Simulation summary

dissociative electron attachment to gas-phase YOCl yielding O⁻ and YCl by ωB97M-V//ωB97X-D3(BJ) (remark: not checked against measurements) -> 0 K thermochemical threshold energy 5.02 eV
gas-phase dissociative electron attachment e⁻ + Sn(vinyl)4 → Sn(vinyl)3⁻ + C2H3 by PBE0-D3(BJ)//ωB97X-D3(BJ) (remark: not checked against measurements) -> 0 K thermochemical threshold energy 1.26 eV
gas-phase dissociative electron attachment e⁻ + nHexNH2 → CH3CH2CH2CH2CH2⁻ + CH2NH2, parent molecule: hexylamine by PBE0-D3(BJ)//ωB97X-D3(BJ) (remark: not checked against measurements) -> 0 K thermochemical threshold energy 3.48 eV
gas-phase dissociative ionization e⁻ + SeH(SMe) → SeH + SMe⁺ + 2 e⁻ by B2GP-PLYP-D3(BJ)//ωB97X-D3(BJ) (remark: not checked against measurements) -> 0 K thermochemical threshold energy 11.41 eV